One HCl molecule in non-crystalline TiSi2O6 (at one cell's bottleneck, in a ring of 2 Ti, 4 Si and 6 O atoms, centred 1.8 Å from the nearest atom of the undisturbed glass, closest contact H to O 2.14 Å) was studied in r2SCAN on r2SCAN+rVV10 geometries (remark: not checked against measurements; a learned potential made the glass; for the intact gas, which may also react with the glass), where its barrier to permeation (highest point of the easiest path through the glass, relative to the free gas) equals 1.70 eV. Within RPBE, a single Pd adatom on Pt(100) (remark: the same calculation in r2SCAN+rVV10 missed its lab check on metal adatoms) is found to have an adsorption energy from the free atom (negative if bound) of -3.185 eV.